With r2SCAN+U, we obtain for Ag2Ba2CaCuF14 (space group C2/c) an average Ag Bader charge of 1.56 e, an average Ba Bader charge of 1.77 e, an average Ca Bader charge of 1.70 e, an average Cu Bader charge of 1.46 e and an average F Bader charge of -0.70 e.
With r2SCAN+rVV10, we obtain for AgBiEu (space group P6_3/mmc) an average Eu Bader charge of 1.31 e, an average Ag Bader charge of -0.39 e and an average Bi Bader charge of -0.93 e.
Calculations on Br5ClRb2Re (space group I4mm) with r2SCAN+rVV10 yield an average Rb Bader charge of 0.87 e, an average Re Bader charge of 1.54 e, an average Br Bader charge of -0.53 e and an average Cl Bader charge of -0.60 e.
With r2SCAN meta-GGA, we obtain for HfPS (space group Immm) an average Hf Bader charge of 2.03 e, an average P Bader charge of -0.91 e and an average S Bader charge of -1.12 e.
Calculations on CrNiTe4 (space group C2/m) with r2SCAN+rVV10 yield an average Ni Bader charge of 0.12 e, an average Cr Bader charge of 0.92 e and an average Te Bader charge of -0.26 e.
Calculations on C19H17NS2 (space group P-1) with r2SCAN+rVV10 yield an average C Bader charge of 0.01 e, an average H Bader charge of 0.06 e, an average N Bader charge of -1.30 e and an average S Bader charge of 0.07 e.
Calculations on Cs3F7Zr (space group Cm) with r2SCAN meta-GGA yield an average Cs Bader charge of 0.93 e, an average Zr Bader charge of 2.87 e and an average F Bader charge of -0.81 e.
With r2SCAN meta-GGA, we obtain for LaScPd5Si2 (space group P4/mmm) an average La Bader charge of 1.47 e, an average Sc Bader charge of 1.71 e, an average Pd Bader charge of -0.74 e and an average Si Bader charge of 0.26 e.
With r2SCAN meta-GGA, we obtain for Ca2Rh4InAs3 (space group P-4m2) an average Ca Bader charge of 1.43 e, an average Rh Bader charge of -0.59 e, an average In Bader charge of 0.56 e and an average As Bader charge of -0.35 e.
Calculations on Al2Cs2S10Si3 (space group Fdd2) with r2SCAN+rVV10 yield an average Cs Bader charge of 0.85 e, an average Al Bader charge of 2.34 e, an average Si Bader charge of 2.70 e and an average S Bader charge of -1.45 e.
Calculations on CuFLaP (space group P4/nmm) with r2SCAN meta-GGA yield an average La Bader charge of 1.90 e, an average Cu Bader charge of 0.18 e, an average P Bader charge of -1.25 e and an average F Bader charge of -0.83 e.
Calculations on Te5Ti3 (space group P-1) with r2SCAN+rVV10 yield an average Ti Bader charge of 1.42 e and an average Te Bader charge of -0.85 e.